Simulation summary

the electron-induced loss of a singly charged chlorine cation from gas-phase RhClBr leaving neutral RhBr and 2 free electrons was studied in r²SCAN-D4//ωB97X-D3(BJ) (remark: not checked against measurements), where its thermochemical threshold energy at 0 K equals 16.44 eV.

the gas-phase dissociative ionization e⁻ + BCl(OiPr) → BCl⁺ + OiPr + 2 e⁻ was studied in PBE0-D3(BJ)//ωB97X-D3(BJ) (remark: not checked against measurements), where its thermochemical threshold energy at 0 K equals 14.08 eV.